Simulation summary

r²SCAN gives BaTi₂SnO₆ (space group R3m) a static permittivity of 111.1.
r²SCAN gives Cs₂SnS₃ (space group Cmcm) an electronic permittivity of 4.04.